DFT results

- anatase cell of 16 TiO2 units with 1 Dy and 1 Ta occupying Ti positions, lowest arrangement found, stress-free: HSE06 on r2SCAN+rVV10 geometries (remark: the same calculation in r2SCAN+rVV10 missed its lab check; the rutile cell can't hold a distortion that may lower it; the frozen 4f shell biases this method; these methods wrongly put other TiO2 phases below rutile) relative phase energy E − E(rutile) -85.6 meV per formula unit
- α-PbO2-type TiO2 with 1 Zn for Ti and 1 W for Ti in 16 formula units, lowest arrangement found, stress-free: PBEsol (remark: the same calculation in r2SCAN+rVV10 missed its lab check; these methods wrongly put other TiO2 phases below rutile; the α-PbO2-type cell's phonons weren't tested) relative phase energy E − E(rutile) -9.2 meV per formula unit
- α-PbO2 form of TiO2 co-doped on the Ti sublattice with 1 La and 1 Sb per 16 formula units, lowest arrangement found, stress-free: HSE06 on r2SCAN+rVV10 geometries (remark: the same calculation in r2SCAN+rVV10 missed its lab check; the rutile cell is partly reconstructed; the rutile cell can't hold a distortion that may lower it; the α-PbO2-type cell is partly reconstructed; these methods wrongly put other TiO2 phases below rutile; the α-PbO2-type cell's phonons weren't tested) relative phase energy E − E(rutile) -43.8 meV per formula unit
- anatase cell of 12 TiO2 units with 4 of its Ti sites occupied by Sb and 1 left vacant, lowest arrangement found, stress-free: r2SCAN+rVV10 (remark: this method missed its lab check; the rutile cell can't hold a distortion that may lower it; these methods wrongly put other TiO2 phases below rutile) relative phase energy E − E(rutile) 70.2 meV per formula unit
- α-PbO2-structured TiO2 with 1 Ti replaced by In and 1 O replaced by Cl in a cell of 16 formula units, lowest arrangement found, stress-free: r2SCAN+rVV10 (remark: this method missed its lab check; the rutile cell can't hold a distortion that may lower it; these methods wrongly put other TiO2 phases below rutile; the α-PbO2-type cell's phonons weren't tested) relative phase energy E − E(rutile) -7.4 meV per formula unit